Computed values

| formula | symmetry | case | method | remark | result |
|---|---|---|---|---|---|
| Zr3SiC2 | P63/mmc | - | r²SCAN | - | volume 15.2 Å³/atom |
| trigonal FeCuSb$_2$ | P-3m1 | - | r²SCAN | With all its spins parallel, the crystal lies 36 meV per spin above this order in r2SCAN, which is far more than in the model. So its spins don't follow the model, and none of these values can be relied on | mean spins with what they induce (Fe) 2.57 μB |
| hexagonal Y$_{10}$Ga$_3$Te$_3$ | P-62m | - | r²SCAN | - | permittivity at 633 nm (ε1) 3.0; permittivity at 633 nm (ε2) 15 |
| orthorhombic BaCaCuSb$_2$ | Cmc2$_1$ | 121Sb Mössbauer resonance | r2SCAN+rVV10 | - | mean isomer shift against InSb 0.92 mm/s |